DFT results

Compound; Space group; System; Theory; Remark; Result
GaAs; F-43m; Zn in an interstitial site at the As core of the sessile vacancy-type Frank partial, 1/3⟨111⟩ partial dislocation, line along ⟨110⟩, fault in the (111) plane, core configuration of lowest energy found, periodic images of the defect 16.0 Å apart along the line; r2SCAN meta-GGA; -; "nearest-neighbor distance of Zn in bulk, q = +2 2.51 angstrom; Löwdin charge of Zn in the bulk, charge state +2 1.40 e"
zinc interstitial in amorphous HfO2; -; charge state q = 0, lowest-energy site per supercell, averaged over supercells; r2SCAN meta-GGA; "this method missed its lab check; a learned potential made the glass; charge or spin leaves the guest in some cells"; d_min(Zn–X), X = any neighbouring atom 1.98 angstrom
AlAs; F-43m; Zn_Al substitutional defect at a 90° Shockley partial with Al core, Burgers vector 1/6⟨112⟩, line along ⟨110⟩, glide plane (111), core structure: glide set, with the double-period reconstruction, one defect per 16.1 Å of line; r2SCAN meta-GGA; -; "distance between Zn and its closest neighboring atom at the core, charge +1 2.37 angstrom; q_Löwdin(Zn) at the dislocation core, defect charge q = +1 1.20 e; distance of the lowest-energy site from the dislocation core centre, charge state +1 3.4 angstrom; excess Voronoi volume of its most stable site in the clean dislocation core, for charge state +1 6.2 %"